Calculated properties

We ran time-dependent LDA on MnCo2 [P-3m1] and found that its main EELS peak energy (TDDFT) is 25.9 eV.
We ran time-dependent LDA on germanium monoarsenide [P3m1] and found that its main EELS peak energy (TDDFT) is 16.5 eV.
We ran time-dependent LDA on B4CoLu [Cmmm] and found that its main EELS peak energy (TDDFT) is 22.3 eV.